{"formula": "GaAs", "sg": "F-43m", "case": "in tension along [110], other stresses relaxed", "xc": "DFT-r2SCAN", "minimum acoustic wave modulus ρv_min² (20% strain in tension) [GPa]": 6.9}
{"formula": "SiC", "sg": "P63mc", "case": "4H polytype, in shear on (0001) along [1-100], other stresses relaxed", "xc": "DFT-r2SCAN", "effective elastic constant of the slowest sound wave at shear strain γ = 28% [GPa]": 30.2}
{"formula": "RuAl", "sg": "Pm-3m", "case": "in biaxial tension in (110), equal strains in the plane, free along its normal", "xc": "DFT-r2SCAN", "remark": "run without spin, though a magnetic state lies lower at the highest stress", "lowest Christoffel eigenvalue ρv² over all propagation directions (6% biaxial strain) [GPa]": 64.4}
{"formula": "Ta", "sg": "Im-3m", "case": "under a constant hydrostatic pressure of 8 GPa, in tension along [100], other stresses relaxed, stress and strain counted from the hydrostatic state", "xc": "DFT-r2SCAN", "minimum acoustic wave modulus ρv_min² (15% strain in tension) [GPa]": 14.0}
{"formula": "MoSi2", "sg": "I4/mmm", "case": "C11b structure, in biaxial tension in (100), equal strains in the plane, free along its normal", "xc": "DFT-r2SCAN", "remark": "past the first instability in r2SCAN", "lowest Christoffel eigenvalue ρv² over all propagation directions (10% biaxial strain) [GPa]": 52.9}
{"formula": "Si", "sg": "Fd-3m", "case": "under a constant hydrostatic pressure of 4 GPa, in tension along [100], other stresses relaxed, stress and strain counted from the hydrostatic state", "xc": "DFT-r2SCAN", "minimum acoustic wave modulus ρv_min² (22.5% strain in tension) [GPa]": 2.6}
{"formula": "Ir", "sg": "Fm-3m", "case": "in compression along [111], other stresses relaxed", "xc": "DFT-r2SCAN", "ρv² of the softest acoustic phonon as q → 0 (compressive strain ε = 8%) [GPa]": 143.3}
{"formula": "LiTaO3", "sg": "R3c", "case": "LiNbO3-type structure, in uniaxial strain normal to (0001), lateral lattice held", "xc": "DFT-r2SCAN", "minimum acoustic wave modulus ρv_min² (6% strain in tension) [GPa]": 52.1, "minimum acoustic wave modulus ρv_min² (9% strain in tension) [GPa]": 21.8}